Calculated properties

| Formula | Space group | System | Theory | Remark | Result |
|---|---|---|---|---|---|
| Sn₂NbTe₆ | C2/m | - | r²SCAN+rVV10 | - | density of states within about 0.2 eV of the Fermi energy 0.408 states/eV per atom; G_VRH 15.84 GPa; E_VRH 40.54 GPa; isotropic Poisson ratio (VRH) 0.279 |
| cadmium monoxide | P3₂21 | in the HgO lattice | rev-vdW-DF2 | - | density of states within about 0.4 eV of the Fermi energy 0.223 states/eV per atom |
| RbNaAg₂Te₂ | P3̄m1 | - | WC | - | formation enthalpy -0.56 eV atom⁻¹ |
| Ti₂MoWS₂Te₆ | Cm | - | rev-vdW-DF2 | doubtful: it includes the strain energy of another functional's geometry | formation enthalpy -0.57 eV atom⁻¹ |